Calculated properties

Task: estimate the r2SCAN result for O-deficient site (V_O) with added H close to the a-HfO₂/a-Al₂O₃ interface (0.1 Å from interface 1 on the amorphous Al₂O₃ side) (remark: one site in one model; not checked against measurements).
Answer: binding energy (positive if bound) relative to interstitial H 5.8 Å into the amorphous HfO2 (Fermi level at the CBM of amorphous HfO2) 0.49 eV